* wurtzite GaN in P63mc, Fe on Ga's site next to interstitial N, charge 0, Cs symmetry, local vibrational mode: the 2nd highest of 4, mainly a stretch of Fe-N: r2SCAN mode kinetic energy fraction on the defect N 0.74, squared amplitude of the normalized mass-weighted eigenvector on one N atom at a distance of 1.32 Å from the defect N 0.13, kinetic energy distribution (KED) fraction for one iron atom 1.76 Å from the defect's nitrogen 0.09, tilt of the defect N atom's oscillation direction away from the c-axis 52 degrees